compound & symmetry & functional & result \\
\hline
W7MoSe16 & P-6m2 & r2SCAN & band edge's slope at 300 K (conduction edge at a fixed lattice) -0.18 meV/K; band edge's zero point shift (conduction edge at a fixed lattice) -24 meV; band edge's shift at 300 K (conduction edge at a fixed lattice) -60 meV \\
intermetallic FeGa$_{3}$ & P4$_{2}$/mnm & r2SCAN & band edge's slope at 300 K (conduction edge at a fixed lattice) -0.22 meV/K; band edge's zero point shift (conduction edge at a fixed lattice) -37 meV; band edge's shift at 300 K (conduction edge at a fixed lattice) -84 meV \\
Sb$_{2}$AsS$_{2}$ & C2/m & r2SCAN & band edge's slope at 300 K (valence edge at a fixed lattice) 0.05 meV/K; band edge's zero point shift (valence edge at a fixed lattice) 17 meV; band edge's shift at 300 K (valence edge at a fixed lattice) 26 meV \\
alpha-GaN & - & r2SCAN & band edge's slope at 300 K (conduction edge at a fixed lattice) -0.15 meV/K; band edge's zero point shift (conduction edge at a fixed lattice) -84 meV; band edge's shift at 300 K (conduction edge at a fixed lattice) -110 meV \\
barium zinc oxide BaZnO$_{2}$ & P3$_{1}$21 & r2SCAN & band edge's slope at 300 K (conduction edge at a fixed lattice) -0.37 meV/K; band edge's zero point shift (conduction edge at a fixed lattice) -134 meV; band edge's shift at 300 K (conduction edge at a fixed lattice) -203 meV \\
ordered Mg$_{0.25}$Zn$_{0.75}$O & Cm & r2SCAN & band edge's slope at 300 K (conduction edge at a fixed lattice) -0.19 meV/K; band edge's zero point shift (conduction edge at a fixed lattice) -102 meV; band edge's shift at 300 K (conduction edge at a fixed lattice) -135 meV \\
Sr$_{3}$(BO$_{3}$)$_{2}$ & R-3c & r2SCAN & band edge's slope at 300 K (valence edge at a fixed lattice) 0.70 meV/K; band edge's zero point shift (valence edge at a fixed lattice) 376 meV; band edge's shift at 300 K (valence edge at a fixed lattice) 503 meV \\
rutile MgF$_{2}$ & - & r2SCAN & band edge's slope at 300 K (valence edge at a fixed lattice) 0.59 meV/K; band edge's zero point shift (valence edge at a fixed lattice) 530 meV; band edge's shift at 300 K (valence edge at a fixed lattice) 607 meV \\
scheelite-type YVO$_{4}$ & - & r2SCAN & band edge's slope at 300 K (valence edge at a fixed lattice) 0.36 meV/K; band edge's zero point shift (valence edge at a fixed lattice) 273 meV; band edge's shift at 300 K (valence edge at a fixed lattice) 331 meV \\
ZnGeO$_{3}$ ilmenite & - & r2SCAN & band edge's slope at 300 K (valence edge at a fixed lattice) 0.35 meV/K; band edge's zero point shift (valence edge at a fixed lattice) 311 meV; band edge's shift at 300 K (valence edge at a fixed lattice) 365 meV \\
Sc$_{2}$GeTe$_{4}$ & C2/m & r2SCAN & band edge's slope at 300 K (valence edge at a fixed lattice) 0.06 meV/K; band edge's zero point shift (valence edge at a fixed lattice) 21 meV; band edge's shift at 300 K (valence edge at a fixed lattice) 33 meV \\
Cu$_{3}$NbSe$_{2}$S$_{2}$ & Cmm2 & r2SCAN & band edge's slope at 300 K (conduction edge at a fixed lattice) -0.16 meV/K; band edge's zero point shift (conduction edge at a fixed lattice) -25 meV; band edge's shift at 300 K (conduction edge at a fixed lattice) -59 meV \\
Cu$_{2}$CdSiSe$_{4}$ & Pmn2$_{1}$ & r2SCAN & band edge's slope at 300 K (conduction edge at a fixed lattice) -0.11 meV/K; band edge's zero point shift (conduction edge at a fixed lattice) -21 meV; band edge's shift at 300 K (conduction edge at a fixed lattice) -45 meV \\
silver magnesium tin sulfide Ag$_{2}$MgSnS$_{4}$ & I-4 & r2SCAN & band edge's slope at 300 K (valence edge at a fixed lattice) 0.07 meV/K; band edge's zero point shift (valence edge at a fixed lattice) 48 meV; band edge's shift at 300 K (valence edge at a fixed lattice) 48 meV \\
Mg2SiSe4 & Pnma & r2SCAN & band edge's slope at 300 K (conduction edge at a fixed lattice) -0.21 meV/K; band edge's zero point shift (conduction edge at a fixed lattice) -65 meV; band edge's shift at 300 K (conduction edge at a fixed lattice) -102 meV \\
Ba$_{3}$SbP & P2$_{1}$/c & r2SCAN & band edge's slope at 300 K (valence edge at a fixed lattice) 0.40 meV/K; band edge's zero point shift (valence edge at a fixed lattice) 83 meV; band edge's shift at 300 K (valence edge at a fixed lattice) 168 meV \\
intermetallic HfAuIn & F-43m & r2SCAN & band edge's slope at 300 K (valence edge at a fixed lattice) 0.09 meV/K; band edge's zero point shift (valence edge at a fixed lattice) 9 meV; band edge's shift at 300 K (valence edge at a fixed lattice) 29 meV \\
Ba$_{3}$TeSe$_{2}$ & Immm & r2SCAN & band edge's slope at 300 K (conduction edge at a fixed lattice) -0.13 meV/K; band edge's zero point shift (conduction edge at a fixed lattice) -39 meV; band edge's shift at 300 K (conduction edge at a fixed lattice) -64 meV \\
Y2SiO5 & P21/c & r2SCAN & band edge's slope at 300 K (conduction edge at a fixed lattice) -0.38 meV/K; band edge's zero point shift (conduction edge at a fixed lattice) -273 meV; band edge's shift at 300 K (conduction edge at a fixed lattice) -328 meV \\
lead zirconium titanium oxide Pb$_{3}$ZrTi$_{2}$O$_{9}$ & Cm & r2SCAN & band edge's slope at 300 K (valence edge at a fixed lattice) 0.32 meV/K; band edge's zero point shift (valence edge at a fixed lattice) 135 meV; band edge's shift at 300 K (valence edge at a fixed lattice) 196 meV \\
Na3LaNd2Te6 & C2/m & r2SCAN & band edge's slope at 300 K (valence edge at a fixed lattice) 0.21 meV/K; band edge's zero point shift (valence edge at a fixed lattice) 40 meV; band edge's shift at 300 K (valence edge at a fixed lattice) 86 meV \\
Sr2ZnO3 & C2/c & r2SCAN & band edge's slope at 300 K (conduction edge at a fixed lattice) -0.38 meV/K; band edge's zero point shift (conduction edge at a fixed lattice) -152 meV; band edge's shift at 300 K (conduction edge at a fixed lattice) -216 meV \\
BaYCuTe3 & Cmcm & r2SCAN & band edge's slope at 300 K (conduction edge at a fixed lattice) -0.09 meV/K; band edge's zero point shift (conduction edge at a fixed lattice) -24 meV; band edge's shift at 300 K (conduction edge at a fixed lattice) -45 meV \\
SrSi$_{2}$O$_{5}$ & Cmce & r2SCAN & band edge's slope at 300 K (conduction edge at a fixed lattice) -0.34 meV/K; band edge's zero point shift (conduction edge at a fixed lattice) -250 meV; band edge's shift at 300 K (conduction edge at a fixed lattice) -304 meV \\
wurtz-kesterite Ag$_{2}$ZnSiS$_{4}$ & - & r2SCAN & band edge's slope at 300 K (conduction edge at a fixed lattice) -0.18 meV/K; band edge's zero point shift (conduction edge at a fixed lattice) -49 meV; band edge's shift at 300 K (conduction edge at a fixed lattice) -84 meV \\
rhombohedral AlF$_{3}$ & - & r2SCAN & band edge's slope at 300 K (valence edge at a fixed lattice) 0.62 meV/K; band edge's zero point shift (valence edge at a fixed lattice) 656 meV; band edge's shift at 300 K (valence edge at a fixed lattice) 748 meV \\
silver indium sulfide AgInS$_{2}$ & R-3m & r2SCAN & band edge's slope at 300 K (valence edge at a fixed lattice) 0.18 meV/K; band edge's zero point shift (valence edge at a fixed lattice) 47 meV; band edge's shift at 300 K (valence edge at a fixed lattice) 81 meV \\
indium aluminum oxide InAlO$_{3}$ & P6$_{3}$/mmc & r2SCAN & band edge's slope at 300 K (conduction edge at a fixed lattice) -0.23 meV/K; band edge's zero point shift (conduction edge at a fixed lattice) -153 meV; band edge's shift at 300 K (conduction edge at a fixed lattice) -186 meV \\
layered perovskite Sr$_{2}$TiO$_{4}$ & - & r2SCAN & band edge's slope at 300 K (valence edge at a fixed lattice) 0.25 meV/K; band edge's zero point shift (valence edge at a fixed lattice) 278 meV; band edge's shift at 300 K (valence edge at a fixed lattice) 308 meV \\
red ZnP$_{2}$ & - & r2SCAN & band edge's slope at 300 K (valence edge at a fixed lattice) 0.18 meV/K; band edge's zero point shift (valence edge at a fixed lattice) 33 meV; band edge's shift at 300 K (valence edge at a fixed lattice) 67 meV \\
wurtzite-stannite Cu$_{2}$CdGeS$_{4}$ & - & r2SCAN & band edge's slope at 300 K (valence edge at a fixed lattice) 0.00 meV/K; band edge's zero point shift (valence edge at a fixed lattice) 19 meV; band edge's shift at 300 K (valence edge at a fixed lattice) 13 meV \\
Mg(BF$_{4}$)$_{2}$ & C2/m & r2SCAN & band edge's slope at 300 K (valence edge at a fixed lattice) 0.82 meV/K; band edge's zero point shift (valence edge at a fixed lattice) 875 meV; band edge's shift at 300 K (valence edge at a fixed lattice) 1035 meV \\